Calculated properties

## RhCo2 (P4/nmm, #129), (101)-oriented surface, 10.0 Å film
SevenNet-l3i5 (machine-learned potential) results
surface energy: 2.20 J/m2

## AgZn2AlSe4 (I-42m, #121), (100)-oriented surface, 11.5 Å film
r²SCAN results
surface energy: 0.65 J/m2

## Y5Ir2 (C2/c, #15), (001)-oriented surface, 3.5 Å film
r²SCAN results
surface energy: 1.16 J/m2

## CaY2As2 (P4/mbm, #127), (100)-oriented surface, 7.8 Å film
optB88-vdW results
remark: doubtful: it includes the strain energy of another functional's geometry
surface energy: 1.50 J/m2

## Ga3B2P3Sb2 (R3m, #160), (11-20)-oriented surface, 3.8 Å film
HSE results
remark: doubtful: it includes the strain energy of another functional's geometry
surface energy: 0.35 J/m2

## Hf8Al (I4/mmm, #139), (110)-oriented surface, 13.2 Å film
GGA-PBEsol results
surface energy: 2.02 J/m2

## fergusonite GdNbO4, (110)-oriented surface, 4.8 Å film
HSE results
remark: doubtful: it includes the strain energy of another functional's geometry
surface energy: 1.00 J/m2

## Sr2CeO4 (Pbam, #55), (100)-oriented surface, 12.1 Å film
HSE results
surface energy: 1.11 J/m2

## D03 V3Al, (110)-oriented surface, 6.4 Å film
r²SCAN results
surface energy: 2.50 J/m2

## Sn2Se3 (R-3c), (0001) surface, 9.7 Å film
vdW-DF-cx results
remark: doubtful: it includes the strain energy of another functional's geometry
surface energy: 0.30 J/m2

## La6Te3SeS2 (C2/m, #12), (010)-oriented surface, 19.3 Å film
r²SCAN results
surface energy: 0.96 J/m2

## Y3Pd2 (P4/mbm, #127), (100)-oriented surface, 11.5 Å film
MS-PBEl results
remark: doubtful: it includes the strain energy of another functional's geometry
surface energy: 1.18 J/m2

## BeP2 (P21/c, #14), (001)-oriented surface, 10.3 Å film
PBEsol+D3(BJ) results
remark: doubtful: it includes the strain energy of another functional's geometry
surface energy: 1.53 J/m2

## U2N2Te (I4/mmm, #139), (101)-oriented surface, 7.3 Å film
HSE results
remark: doubtful: it includes the strain energy of another functional's geometry
surface energy: 0.92 J/m2

## LiLaAg2P2 (P-3m1), (10-10) surface, 11.1 Å film
HSE results
remark: doubtful: it includes the strain energy of another functional's geometry
surface energy: 1.17 J/m2

## V3Cr3Ge2 (R32, #155), (10-10)-oriented surface, 7.5 Å film
HSE results
remark: doubtful: it includes the strain energy of another functional's geometry
surface energy: 2.81 J/m2

## InGa2Sn (P4/nmm, #129), (100)-oriented surface, 9.8 Å film
HSE results
remark: doubtful: it includes the strain energy of another functional's geometry
surface energy: 0.36 J/m2

## Ga2Al3O8 (C2/m, #12), (100)-oriented surface, 13.5 Å film
GGA-PBEsol results
surface energy: 1.05 J/m2

## HfTaN (P4/nmm, #129), (100)-oriented surface, 6.5 Å film
vdW-DF-cx results
remark: doubtful: it includes the strain energy of another functional's geometry
surface energy: 3.04 J/m2

## Sr3Zn2Sn4 (C2/m, #12), (010)-oriented surface, 9.3 Å film
GGA-PBEsol results
surface energy: 0.72 J/m2

## Sr3Al2O6 (I4/mmm, #139), (101)-oriented surface, 11.0 Å film
r²SCAN results
surface energy: 1.04 J/m2

## Sr2HgGe (Fm-3m, #225), (110)-oriented surface, 8.2 Å film
GGA-PBEsol results
surface energy: 0.66 J/m2

## Nb2GaC (R-3m, #166), (11-20)-oriented surface, 6.2 Å film
PET-OMat-S (machine-learned potential) results
surface energy: 2.25 J/m2

## Sc2In3N5 (R3m, #160), (11-20)-oriented surface, 7.0 Å film
GGA-PBEsol results
surface energy: 1.53 J/m2

## Nb4GeSe8 (F-43m), (001) surface, 10.4 Å film
vdW-DF-C09 results
remark: doubtful: it includes the strain energy of another functional's geometry
surface energy: 0.60 J/m2

## AuSn2 (C2/c, #15), (001)-oriented surface, 6.4 Å film
vdW-DF2 results
remark: doubtful: it includes the strain energy of another functional's geometry
surface energy: 0.27 J/m2

## NaCaClBr2 (Cmcm), (100) surface, 6.2 Å film
GGA-PBEsol results
surface energy: 0.34 J/m2

## Mg3Pd2In (P4/mmm, #123), (110)-oriented surface, 8.7 Å film
r2SCAN+SOC results
surface energy: 1.05 J/m2

## NaPSe3 (C2/m, #12), (110)-oriented surface, 12.0 Å film
WC results
remark: doubtful: it includes the strain energy of another functional's geometry
surface energy: 0.11 J/m2

## LiBi3O4At2 (Amm2, #38), (110)-oriented surface, 4.0 Å film
GGA-PBEsol results
surface energy: 0.42 J/m2

## HfRuSi (Pnma), (100) surface, 6.4 Å film
HSE results
remark: doubtful: it includes the strain energy of another functional's geometry
surface energy: 2.85 J/m2

## ZnWO4 (P21/c, #14), (010)-oriented surface, 4.7 Å film
GGA-PBEsol results
surface energy: 0.41 J/m2